Calculated properties

formula; space group; system; method; result
MgIn2PbCl6; R3; -; HSE; "elastic tensor component C13 15.71 GPa; elastic tensor component C33 19.83 GPa; elastic tensor component C44 8.26 GPa; Poisson's ratio (Voigt–Reuss–Hill average) 0.371; longitudinal wave speed c_L in a polycrystal 2.763 km/s; transverse sound velocity v_t of the polycrystalline aggregate 1.250 km/s"
HfTi2InB; P4/mmm; -; HSE; "elastic tensor component C33 334.5 GPa; elastic tensor component C44 83.18 GPa; Poisson's ratio (Voigt–Reuss–Hill average) 0.195; longitudinal wave speed c_L in a polycrystal 5.965 km/s; transverse sound velocity v_t of the polycrystalline aggregate 3.672 km/s; Debye temperature from elastic wave velocities 468.4 K"
Ca4PbTe5; I4/mmm; +5.4% shear strain between [100] and [001]; GGA-PBEsol; calculated direct gap E_g,dir 1.208 eV
Zn2STe; R3m; -; r²SCAN; "frequency of the lowest Γ-point optical mode (negative values denote imaginary frequencies) 54.85 cm⁻¹; directionally averaged lattice thermal conductivity κ_L at 300 K 10.11 W/mK; phonon thermal conductivity κ_ph in the plane normal to c at 300 K 10.26 W/mK; lattice thermal conductivity in the c direction at 300 K 9.817 W/mK; directionally averaged lattice thermal conductivity at 300 K without isotope scattering 10.56 W/mK"